DFT results

Formula	Space group	System	Method	Average volume per atom [A^3/atom]
rhombohedral Ga4NAs2P	R3m	at 2.5 GPa	GFN1-xTB (tight binding)	20.1